{"compound": "Ag atom inserted into amorphous InGaZnO4", "system": "+2 charge state, average over supercells", "method": "r2SCAN", "remark": "a learned potential made the glass", "QTAIM charge of Ag at the transition state of migration [e]": 0.77, "total magnetisation at the diffusion saddle point [Bohr magnetons]": 1, "minimum Ag–neighbour separation at the saddle point of the migration path [Å]": 2.08, "host strain energy at the saddle point of the hop [eV]": 2.86}